First-principles data

PBEsol run on 8-formula-unit perovskite CaTiO3 cell containing 1 Y and 1 Nb in place of Ti atoms, stress-free P1 cell, most stable ordering found, pseudocubic frame with a ≤ b ≤ c, single-domain state at 0 K, strain held fixed (remark: the same calculation in r2SCAN+rVV10 missed its lab check; the cell is polar, so this may be a frozen ferroelectric's response; r2SCAN+rVV10 overestimates undoped CaTiO3's permittivity) finished: smallest eigenvalue of the static dielectric tensor = 87.6, principal static dielectric constant ε2 (ε1 ≤ ε2 ≤ ε3) = 117, largest eigenvalue of the static dielectric tensor = 198
LDA run on rutile-phase TiO2 containing 1 Al in place of Ti and 1 Cl in place of O per 16 formula units, Cm symmetry, lowest in energy of the configurations tested, zero-stress cell, axes as in ideal rutile (a ≤ b), single domain at constant strain and 0 K (remark: the same calculation in r2SCAN+rVV10 missed its lab check; the rutile cell can't hold a distortion that may lower it; a very soft mode makes the permittivity uncertain along one axis; the cell is polar, so this may be a frozen ferroelectric's response; undoped rutile TiO2 comes out much too soft) finished: smallest eigenvalue of the static dielectric tensor = 131, principal static dielectric constant ε2 (ε1 ≤ ε2 ≤ ε3) = 142, largest eigenvalue of the static dielectric tensor = 730
r²SCAN+rVV10 with PBEsol's Born charges and ε∞ run on CaTiO3 with the perovskite structure, (001) film at +3% biaxial strain, space group Pmn21, pseudocubic axes a ≤ b, single domain at 0 K and fixed strain (remark: this method missed its lab check; the cell is polar, so this may be a frozen ferroelectric's response; r2SCAN+rVV10 overestimates undoped CaTiO3's permittivity) finished: smallest eigenvalue of the static dielectric tensor = 36.1, principal static dielectric constant ε2 (ε1 ≤ ε2 ≤ ε3) = 53.7, largest eigenvalue of the static dielectric tensor = 56.9
LDA run on rutile TiO2 with 2 Y for Ti and 1 O vacancy in 8 formula units, lowest arrangement found, stress-free, space group Imm2, the ideal rutile cell's axes a ≤ b, single domain at 0 K and fixed strain (remark: the same calculation in r2SCAN+rVV10 missed its lab check; undoped rutile TiO2 comes out much too soft) finished: smallest eigenvalue of the static dielectric tensor = 13.9, principal static dielectric constant ε2 (ε1 ≤ ε2 ≤ ε3) = 39.6, largest eigenvalue of the static dielectric tensor = 43.8
r²SCAN+rVV10 with PBEsol's Born charges and ε∞ run on TiO2 (rutile phase, 8-f.u. supercell, 1 Ti replaced with Sn), (110) film clamped to the lattice of RuO2, space group C2/m, the ideal rutile cell's axes a ≤ b, single domain at 0 K and fixed strain (remark: this method missed its lab check; a very soft mode makes the permittivity uncertain normal to the film; functionals disagree on whether it's polar; undoped rutile TiO2 comes out much too soft) finished: smallest eigenvalue of the static dielectric tensor = 233, principal static dielectric constant ε2 (ε1 ≤ ε2 ≤ ε3) = 327, largest eigenvalue of the static dielectric tensor = 1350
LDA run on SrTiO3 with the perovskite structure, (001) film clamped to the lattice of SrMoO3, space group Ima2, pseudocubic axes a ≤ b, single domain at 0 K and fixed strain (remark: the same calculation in r2SCAN+rVV10 missed its lab check; the cell is polar, so this may be a frozen ferroelectric's response; omits the quantum motion that keeps real SrTiO3 non-polar) finished: smallest eigenvalue of the static dielectric tensor = 62.4, principal static dielectric constant ε2 (ε1 ≤ ε2 ≤ ε3) = 105, largest eigenvalue of the static dielectric tensor = 163
PBEsol run on rutile-type TiO2–SiO2 superlattice with (001) interfaces, stress-free stack of alternating 7- and 1-cation-plane slabs, C2/m, ideal rutile coordinates with b ≥ a, evaluated for one domain at 0 K and constant strain (remark: the same calculation in r2SCAN+rVV10 missed its lab check; undoped rutile TiO2 comes out much too soft) finished: smallest eigenvalue of the static dielectric tensor = 88.9, principal static dielectric constant ε2 (ε1 ≤ ε2 ≤ ε3) = 126, largest eigenvalue of the static dielectric tensor = 167
LDA run on rutile polymorph of TiO2, (101) film strained 25% of the way to the lattice of MoO2, space group P21/c, the ideal rutile cell's axes, single domain at 0 K and fixed strain (remark: the same calculation in r2SCAN+rVV10 missed its lab check; undoped rutile TiO2 comes out much too soft) finished: smallest eigenvalue of the static dielectric tensor = 240, principal static dielectric constant ε2 (ε1 ≤ ε2 ≤ ε3) = 342, largest eigenvalue of the static dielectric tensor = 650
PBEsol run on SrTiO3 with the perovskite structure, zero-stress R3c structure, apc ≤ bpc ≤ cpc, single domain, fixed strain, T = 0 K (remark: the same calculation in r2SCAN+rVV10 missed its lab check; a very soft mode makes the permittivity uncertain along one axis; functionals disagree on whether it's polar; the soft mode is very sensitive to the pseudopotentials; the cell is polar, so this may be a frozen ferroelectric's response; its symmetry isn't settled; omits the quantum motion that keeps real SrTiO3 non-polar) finished: smallest eigenvalue of the static dielectric tensor = 158, principal static dielectric constant ε2 (ε1 ≤ ε2 ≤ ε3) = 385, largest eigenvalue of the static dielectric tensor = 419
LDA run on BaTiO3 (perovskite, 8 f.u. cell, 2 Sn in place of Ti), one quasi-random cell, stress-free, space group Cm, pseudocubic axes a ≤ b ≤ c, single domain at 0 K and fixed strain (remark: the same calculation in r2SCAN+rVV10 missed its lab check; the cell is polar, so this may be a frozen ferroelectric's response) finished: smallest eigenvalue of the static dielectric tensor = 30.5, principal static dielectric constant ε2 (ε1 ≤ ε2 ≤ ε3) = 58.0, largest eigenvalue of the static dielectric tensor = 62.5
r²SCAN+rVV10 with PBEsol's Born charges and ε∞ run on TiO2 (rutile phase, 8-f.u. supercell, 1 Ti replaced with Si), coherent epitaxial (101) film on IrO2 substrate, space group P-1, parent rutile axes, single-domain state at 0 K, strain held fixed (remark: this method missed its lab check; undoped rutile TiO2 comes out much too soft) finished: smallest eigenvalue of the static dielectric tensor = 76.9, principal static dielectric constant ε2 (ε1 ≤ ε2 ≤ ε3) = 99.5, largest eigenvalue of the static dielectric tensor = 127
PBEsol run on rutile-phase TiO2 containing 1 Sr in place of Ti and 2 F in place of O per 8 formula units, stress-free orthorhombic cell (Imm2), most stable ordering examined, axes of the rutile prototype with a ≤ b, constant-strain values for one domain at 0 K (remark: the same calculation in r2SCAN+rVV10 missed its lab check; undoped rutile TiO2 comes out much too soft) finished: smallest eigenvalue of the static dielectric tensor = 13.2, principal static dielectric constant ε2 (ε1 ≤ ε2 ≤ ε3) = 32.5, largest eigenvalue of the static dielectric tensor = 60.9
PBEsol run on 8-formula-unit perovskite SrTiO3 cell containing 1 Zn and 2 Ta in place of Ti atoms, stress-free P1 cell, most stable ordering found, pseudocubic frame with a ≤ b ≤ c, single-domain state at 0 K, strain held fixed (remark: the same calculation in r2SCAN+rVV10 missed its lab check; a very soft mode makes the permittivity uncertain along one axis; the cell is polar, so this may be a frozen ferroelectric's response; omits the quantum motion that keeps real SrTiO3 non-polar) finished: smallest eigenvalue of the static dielectric tensor = 68.0, principal static dielectric constant ε2 (ε1 ≤ ε2 ≤ ε3) = 195, largest eigenvalue of the static dielectric tensor = 257
LDA run on rutile-type TiO2 with 1 Be and 2 Sb substituted on the Ti sublattice per 8-formula-unit cell, lowest-energy arrangement identified, unstressed, P1, a ≤ b in the ideal rutile setting, single-domain constant-strain response at 0 K (remark: the same calculation in r2SCAN+rVV10 missed its lab check; the rutile cell is partly reconstructed; the cell is polar, so this may be a frozen ferroelectric's response; undoped rutile TiO2 comes out much too soft) finished: smallest eigenvalue of the static dielectric tensor = 22.8, principal static dielectric constant ε2 (ε1 ≤ ε2 ≤ ε3) = 35.5, largest eigenvalue of the static dielectric tensor = 47.0
r²SCAN+rVV10 with PBEsol's Born charges and ε∞ run on rutile TiO2 with 1 Ti replaced by Mg and 1 oxygen vacancy in a supercell of 8 formula units, fully strained single-domain (110) epilayer on SnO2, lowest-energy configuration sampled, SG P1, axes as in ideal rutile, a ≤ b, at 0 K and constant strain (remark: this method missed its lab check; for one orientation of the dopants; the cell is polar, so this may be a frozen ferroelectric's response; undoped rutile TiO2 comes out much too soft) finished: smallest eigenvalue of the static dielectric tensor = 28.9, principal static dielectric constant ε2 (ε1 ≤ ε2 ≤ ε3) = 33.0, largest eigenvalue of the static dielectric tensor = 46.0
r²SCAN+rVV10 with PBEsol's Born charges and ε∞ run on anatase TiO2 with 4 In for Ti and 2 O vacancies in 8 formula units, lowest arrangement found, stress-free, space group C2/m, the ideal anatase cell's axes a ≤ b, single domain at 0 K and fixed strain (remark: this method missed its lab check; the anatase cell is partly reconstructed) finished: smallest eigenvalue of the static dielectric tensor = 10.9, principal static dielectric constant ε2 (ε1 ≤ ε2 ≤ ε3) = 11.5, largest eigenvalue of the static dielectric tensor = 18.6
r²SCAN+rVV10 with PBEsol's Born charges and ε∞ run on SrSnO3 with the perovskite structure, (111) layer, -2% equibiaxial strain, P21/c monodomain, pc axes a ≤ b ≤ c, constant-strain conditions at 0 K (remark: not checked against measurements) finished: smallest eigenvalue of the static dielectric tensor = 13.5, principal static dielectric constant ε2 (ε1 ≤ ε2 ≤ ε3) = 14.4, largest eigenvalue of the static dielectric tensor = 15.9
LDA run on Ruddlesden-Popper form of Ca4Hf3O10, stress-free, space group P21/c, the ideal Ruddlesden-Popper cell's axes a ≤ b, single domain at 0 K and fixed strain (remark: the Ruddlesden-Popper cell can't hold tilts that may lower it) finished: smallest eigenvalue of the static dielectric tensor = 19.7, principal static dielectric constant ε2 (ε1 ≤ ε2 ≤ ε3) = 22.2, largest eigenvalue of the static dielectric tensor = 23.2
r²SCAN+rVV10 with PBEsol's Born charges and ε∞ run on NaTaO3 with the perovskite structure, (001) film at -3% biaxial strain, space group Pna21, pseudocubic axes a ≤ b, single domain at 0 K and fixed strain (remark: this method missed its lab check; the cell is polar, so this may be a frozen ferroelectric's response; the soft mode is very sensitive to the pseudopotentials) finished: smallest eigenvalue of the static dielectric tensor = 48.0, principal static dielectric constant ε2 (ε1 ≤ ε2 ≤ ε3) = 51.1, largest eigenvalue of the static dielectric tensor = 171
LDA run on (110) MgO/CaO superlattice in the rock-salt structure, 2 and 2 cation planes in turn, stress-free, space group Pmmn, pseudocubic axes a ≤ b, single domain at 0 K and fixed strain (remark: not checked against measurements; r2SCAN+rVV10 misses the rise in permittivity seen in real (Be,Mg)O films) finished: smallest eigenvalue of the static dielectric tensor = 12.1, principal static dielectric constant ε2 (ε1 ≤ ε2 ≤ ε3) = 12.7, largest eigenvalue of the static dielectric tensor = 35.0
r²SCAN+rVV10 with PBEsol's Born charges and ε∞ run on PrScO3 with the perovskite structure, orthorhombic Pnma, pseudocubic axes a ≤ b ≤ c, single domain at 0 K, cell clamped at its zero-stress geometry finished: smallest eigenvalue of the static dielectric tensor = 22.6, principal static dielectric constant ε2 (ε1 ≤ ε2 ≤ ε3) = 23.8, largest eigenvalue of the static dielectric tensor = 25.9
LDA run on rutile-type TiO2 with 1 Zn and 2 Sb substituted on the Ti sublattice per 8-formula-unit cell, stress-free orthorhombic cell (Imm2), most stable ordering examined, axes of the rutile prototype with a ≤ b, constant-strain values for one domain at 0 K (remark: the same calculation in r2SCAN+rVV10 missed its lab check; functionals disagree over twofold along one direction; the cell is polar, so this may be a frozen ferroelectric's response; undoped rutile TiO2 comes out much too soft) finished: smallest eigenvalue of the static dielectric tensor = 33.4, principal static dielectric constant ε2 (ε1 ≤ ε2 ≤ ε3) = 63.6, largest eigenvalue of the static dielectric tensor = 145
r²SCAN+rVV10 with PBEsol's Born charges and ε∞ run on rutile TiO2 with 1 Hf for Ti in 8 formula units, (001) film at 0% biaxial strain, space group C2/m, the ideal rutile cell's axes a ≤ b, single domain at 0 K and fixed strain (remark: this method missed its lab check; undoped rutile TiO2 comes out much too soft) finished: smallest eigenvalue of the static dielectric tensor = 157, principal static dielectric constant ε2 (ε1 ≤ ε2 ≤ ε3) = 181, largest eigenvalue of the static dielectric tensor = 260
PBEsol run on BaTiO3 (perovskite, 8 f.u. cell, 5 Zr in place of Ti), one quasi-random cell, stress-free, space group Pm, pseudocubic axes a ≤ b ≤ c, single domain at 0 K and fixed strain (remark: the same calculation in r2SCAN+rVV10 missed its lab check; functionals give different space groups; the cell is polar, so this may be a frozen ferroelectric's response) finished: smallest eigenvalue of the static dielectric tensor = 67.4, principal static dielectric constant ε2 (ε1 ≤ ε2 ≤ ε3) = 79.0, largest eigenvalue of the static dielectric tensor = 110
PBEsol run on SrTiO3 (perovskite, 4 f.u. cell, 3 Ba in place of Sr), lowest arrangement found, (110) film at -2% biaxial strain, space group Pmm2, pseudocubic axes a ≤ b, single domain at 0 K and fixed strain (remark: the same calculation in r2SCAN+rVV10 missed its lab check; for one orientation of the dopants; the cell is polar, so this may be a frozen ferroelectric's response; omits the quantum motion that keeps real SrTiO3 non-polar) finished: smallest eigenvalue of the static dielectric tensor = 51.9, principal static dielectric constant ε2 (ε1 ≤ ε2 ≤ ε3) = 66.6, largest eigenvalue of the static dielectric tensor = 161
PBEsol run on rutile-phase TiO2 containing 1 La in place of Ti and 1 F in place of O per 8 formula units, lowest-energy arrangement identified, unstressed, P1, a ≤ b in the ideal rutile setting, single-domain constant-strain response at 0 K (remark: the same calculation in r2SCAN+rVV10 missed its lab check; the rutile cell is partly reconstructed; the cell is polar, so this may be a frozen ferroelectric's response; undoped rutile TiO2 comes out much too soft) finished: smallest eigenvalue of the static dielectric tensor = 14.4, principal static dielectric constant ε2 (ε1 ≤ ε2 ≤ ε3) = 48.2, largest eigenvalue of the static dielectric tensor = 52.9
PBEsol run on rutile-type TiO2 with 1 Nd and 1 Ta substituted on the Ti sublattice per 8-formula-unit cell, lowest-energy arrangement identified, unstressed, P1, a ≤ b in the ideal rutile setting, single-domain constant-strain response at 0 K (remark: the same calculation in r2SCAN+rVV10 missed its lab check; functionals give different forms of the rutile cell; functionals disagree over twofold along one direction; the cell is polar, so this may be a frozen ferroelectric's response; undoped rutile TiO2 comes out much too soft) finished: smallest eigenvalue of the static dielectric tensor = 15.2, principal static dielectric constant ε2 (ε1 ≤ ε2 ≤ ε3) = 47.0, largest eigenvalue of the static dielectric tensor = 49.3
PBEsol run on rutile polymorph of TiO2, (101) film strained 50% of the way to the lattice of WO2, space group P1, the ideal rutile cell's axes, single domain at 0 K and fixed strain (remark: the same calculation in r2SCAN+rVV10 missed its lab check; undoped rutile TiO2 comes out much too soft) finished: smallest eigenvalue of the static dielectric tensor = 116, principal static dielectric constant ε2 (ε1 ≤ ε2 ≤ ε3) = 152, largest eigenvalue of the static dielectric tensor = 402
PBEsol run on perovskite (SrTiO3)_4 containing 1 Sr-site La and 1 Ti-site Al, lowest arrangement found, (001) film clamped to the lattice of SrRuO3, space group P1, pseudocubic axes a ≤ b, single domain at 0 K and fixed strain (remark: the same calculation in r2SCAN+rVV10 missed its lab check; a very soft mode makes the permittivity uncertain normal to the film; for one orientation of the dopants; the cell is polar, so this may be a frozen ferroelectric's response; omits the quantum motion that keeps real SrTiO3 non-polar) finished: smallest eigenvalue of the static dielectric tensor = 61.1, principal static dielectric constant ε2 (ε1 ≤ ε2 ≤ ε3) = 138, largest eigenvalue of the static dielectric tensor = 640
PBEsol run on CaGeO3 with the perovskite structure, orthorhombic Pnma, pseudocubic axes a ≤ b ≤ c, single domain at 0 K, cell clamped at its zero-stress geometry finished: smallest eigenvalue of the static dielectric tensor = 18.5, principal static dielectric constant ε2 (ε1 ≤ ε2 ≤ ε3) = 20.0, largest eigenvalue of the static dielectric tensor = 20.1
PBEsol run on 8-formula-unit perovskite BaTiO3 cell containing 1 Ga and 1 Nb in place of Ti atoms, minimum-energy arrangement among those tried, cell and ions relaxed to zero stress, Cm, pseudocubic directions a ≤ b ≤ c, single-domain state, fixed cell, 0 K (remark: the same calculation in r2SCAN+rVV10 missed its lab check; the cell is polar, so this may be a frozen ferroelectric's response) finished: smallest eigenvalue of the static dielectric tensor = 38.5, principal static dielectric constant ε2 (ε1 ≤ ε2 ≤ ε3) = 79.3, largest eigenvalue of the static dielectric tensor = 90.9
r²SCAN+rVV10 with PBEsol's Born charges and ε∞ run on TiO2 in the anatase structure with Ti-site substitution of 4 Hf per 8 f.u., single stress-free SQS cell, P21, axes as in undistorted anatase, a ≤ b, mechanically clamped monodomain at 0 K (remark: this method missed its lab check; the cell is polar, so this may be a frozen ferroelectric's response) finished: smallest eigenvalue of the static dielectric tensor = 16.9, principal static dielectric constant ε2 (ε1 ≤ ε2 ≤ ε3) = 45.4, largest eigenvalue of the static dielectric tensor = 74.7